Calculations on Ca2AgNi2V2O8(AsO4) (P21/c, no. 14) (temperature: 300) with Boltzmann equation in r2SCAN+U yield a mode-averaged phonon linewidth normalized by frequency at 300 K in r2SCAN with a Hubbard U correction of 3.4 % and a relative coherence contribution to the lattice thermal conductivity at 300 K (r2SCAN+U) of 51 %.
With Boltzmann equation in r2SCAN+U, we obtain for MgV2O5 (Cmcm) (temperature: 300) a mode-averaged phonon linewidth normalized by frequency at 300 K in r2SCAN with a Hubbard U correction of 2.6 % and a coherence fraction κ_C/κ_L at 300 K (r2SCAN+U, BTE) of 6.28 %.
With Boltzmann equation in r2SCAN+U, we obtain for CsMn2FeO6 (C2/m, no. 12) (temperature: 300) a mode-averaged phonon linewidth normalized by frequency at 300 K in r2SCAN with a Hubbard U correction of 1.3 % and a coherence fraction κ_C/κ_L at 300 K (r2SCAN+U, BTE) of 2.17 %.
With Boltzmann equation in r2SCAN+U, we obtain for Ca2Tm2Cu5O10 (P21/c, no. 14) (temperature: 300) a mode-averaged phonon linewidth normalized by frequency at 300 K in r2SCAN with a Hubbard U correction of 2.3 % and a coherence fraction κ_C/κ_L at 300 K (r2SCAN+U, BTE) of 16.96 %.
With Boltzmann equation in r2SCAN+U, we obtain for K2NpO4 (I4/mmm) (temperature: 300) a mode-averaged phonon linewidth normalized by frequency at 300 K in r2SCAN with a Hubbard U correction of 9.1 %.